{"formula": "CoNiB2", "sg": "Amm2", "case": "at 12 GPa", "xc": "DFT (PBEsol)", "ρ(300 K) [μΩ·cm]": 13.5}
{"formula": "BiGaO3", "sg": "Cm", "case": "at 6 GPa", "xc": "r2SCAN meta-GGA", "remark": "doubtful: two programs disagree under PBEsol", "static dielectric constant κ": 67.2}
{"formula": "CrIn4", "sg": "Im-3m", "xc": "LAK", "average DOS within approximately ±0.2 eV of the Fermi level [states/eV per atom]": 0.142}
{"formula": "PbSi7", "sg": "R3", "xc": "GFN1-xTB (tight binding)", "average DOS within approximately ±0.2 eV of the Fermi level [states/eV per atom]": 0.300}